Computed values

Ba<sub>2</sub>SrO<sub>3</sub> (P-3m1) (at 3 GPa) was studied in GGA-PBE, where its lattice constant a equals 3.821 Å, its c-axis lattice parameter equals 9.400 Å, its crystallographic density D<sub>x</sub> equals 5.731 g/cc, its average nearest-neighbor distance equals 2.688 Å, its minimum first-shell distance around O equals 2.631 Å and its maximum first-shell bond length around oxygen equals 2.745 Å.
Within GGA-PBE, Na<sub>2</sub>S (P6<sub>3</sub>/mmc) (at 4 GPa) is found to have a lattice constant a of 4.561 Å, a c-axis lattice parameter of 6.149 Å, a crystallographic density D<sub>x</sub> of 2.340 g/cc, an average nearest-neighbor distance of 2.772 Å, a minimum first-shell distance around S of 2.633 Å and a maximum first-shell bond length around sulfur of 2.633 Å. Experimentally, Na2S (Fm-3m) at ambient pressure has a density of 1.9 g/cm³.
Within PBE+D3(BJ), HfSTe (P3m1) (-1% uniaxial strain along [11-20]) is found to have a lattice constant a of 3.730 Å, a c-axis lattice parameter of 6.254 Å, a crystallographic density D<sub>x</sub> of 7.497 g/cc, an average nearest-neighbor distance of 2.642 Å, a minimum first-shell distance around S of 2.525 Å and a maximum first-shell bond length around sulfur of 2.530 Å.
Mg4ZrSnO8 (P2/m) (+1.5% biaxial strain in the (001) plane) was studied in r²SCAN, where its lattice constant a equals 5.216 Å, its b-axis lattice constant equals 3.138 Å, its c-axis lattice parameter equals 9.817 Å, its crystallographic density D<sub>x</sub> equals 4.497 g/cc, its average nearest-neighbor distance equals 2.039 Å and its minimum first-shell distance around Mg equals 2.009 Å.
Within GGA-PBEsol, Nb<sub>2</sub>CN (Amm2) is found to have a lattice constant a of 4.416 Å, a b-axis lattice constant of 4.412 Å, a c-axis lattice parameter of 13.25 Å, a crystallographic density D<sub>x</sub> of 8.177 g/cc and an average nearest-neighbor distance of 2.183 Å.
Within PBE+D3(BJ), Mg<sub>2</sub>ZnCl<sub>6</sub> (C2/m) (-2% biaxial strain in the (001) plane) is found to have a lattice constant a of 6.097 Å, a b-axis lattice constant of 10.56 Å, a c-axis lattice parameter of 6.258 Å, a crystallographic density D<sub>x</sub> of 2.847 g/cc, an average nearest-neighbor distance of 2.463 Å and a minimum first-shell distance around Cl of 2.459 Å.
Tb6Cr16GeSi6 (Fm-3m) was studied in GGA-PBE, where its lattice constant a equals 12.29 Å.
VHI (P6<sub>3</sub>/mmc) (at 2 GPa) was studied in GGA-PBE, where its lattice constant a equals 4.718 Å, its c-axis lattice parameter equals 7.029 Å, its crystallographic density D<sub>x</sub> equals 4.384 g/cc, its average nearest-neighbor distance equals 2.079 Å, its minimum first-shell distance around H equals 1.757 Å and its maximum first-shell bond length around hydrogen equals 1.757 Å.